DFT results

We ran HSE06 on Ge-site Ca in quartz-type germanium oxide (remark: this charge state isn't settled) and found that its minimum Ca–O interatomic distance in charge state -1 is 2.12 Å, its displacement of Ca from the lattice site in charge state -1 is 0.94 Å, its minimum Ca–O interatomic distance in charge state -2 is 2.15 Å and its displacement of Ca from the lattice site in charge state -2 is 0.25 Å.
When Sr-site Ca in Aurivillius-phase SBT (space group Cmc2₁) is calculated with DD-RSH-CAM, the minimum Ca–O interatomic distance in charge state 0 is 2.45 Å and the displacement of Ca from the lattice site in charge state 0 is 0.11 Å.
When Ca on Zr's site in ZrSiO4 (space group I41/amd) is calculated with DD-RSH-CAM, the minimum Ca–O interatomic distance in charge state 0 is 2.18 Å, the displacement of Ca from the lattice site in charge state 0 is 0.21 Å, the minimum Ca–O interatomic distance in charge state -1 is 2.19 Å, the displacement of Ca from the lattice site in charge state -1 is 0.10 Å, the minimum Ca–O interatomic distance in charge state -2 is 2.27 Å and the displacement of Ca from the lattice site in charge state -2 is 0.00 Å.